First-principles data

According to a mean-field microkinetic model on r2SCAN+rVV10//rev-vdW-DF2 (worse than guessing on published processes), thermal ALD of NiSi2 on Si-terminated NiSi2(111) from Ni(tmeda)Cl2, then SiH4, then H2 (doses: 10 Pa for 2 s then 100 Pa for 10 s then 100 Pa for 10 s, with 5 s purges, tmeda: tetramethylethylenediamine) (remark: this model missed its lab check; growth from the precursor alone may be false; the model has no sink for the precursor's carbon, so any that stays limits growth; some by-products' volatility is assumed; the precursor may be bound too weakly, as this method favours another spin; saturation is unsure, as dense layers rebuild the surface; self-limited growth, off the film's composition; the amount may depend on the film's assumed reach) has a net growth per cycle of nickel at a deposition temperature of 300 °C of 1.4 atoms/nm² and a net growth per cycle of silicon at a deposition temperature of 300 °C of 0.81 atoms/nm².
According to a mean-field microkinetic model on rev-vdW-DF2 (worse than guessing on published processes), thermal ALD of NiSi on Ni/Si-terminated NiSi(111) from Ni(iPr-amd)2, then SiHCl3, then H2 (doses: 10 Pa for 2 s then 100 Pa for 10 s then 100 Pa for 10 s, with 5 s purges, iPr-amd: N,N'-diisopropylacetamidinate) (remark: this model missed its lab check; growth from the precursor alone may be false; the precursor already loosens a ligand as it lands; the model has no sink for the precursor's carbon, so any that stays limits growth; no growth of NiSi, with solid C favoured; that may be false, as this functional puts deposition too far uphill; not yet steady) has a net growth per cycle of nickel at a deposition temperature of 100 °C of 0.0068 atoms/nm² and a net growth per cycle of silicon at a deposition temperature of 100 °C of 0.0061 atoms/nm².